DFT results

[DFT-HSE06] Y3LuC3 (Cc): mean electron effective mass = 0.24 electron masses
[DFT-PBEsol] RhSrO6Cl (P312) (remark: doubtful): mean electron effective mass = 2.01 electron masses
[GAM] Na2H4InO4Br (P4/nmm): mean electron effective mass = 0.43 electron masses
[DFT-HSE06] Be2HgMgCd4Te8 (Imm2), [001]–[010] shear strain: +2.4%: mean electron effective mass = 0.13 electron masses
[DFT-PBEsol] ilmenite-type zinc metatitanate (R-3), under biaxial strain of +2% in the (0001) plane (remark: doubtful): mean electron effective mass = 3.09 electron masses
[DFT-PBEsol] Ga2In2Sc3N7 (R3m): mean electron effective mass = 0.48 electron masses
[DFT-HSE06] BaTa2S6 (C2/m), +2% biaxial strain in the (100) plane, other dimensions held: mean electron effective mass = 0.75 electron masses
[r2SCAN+D3(BJ)-ATM] Si2HCl5 (P21/c), under an applied pressure of 1 GPa: mean electron effective mass = 2.18 electron masses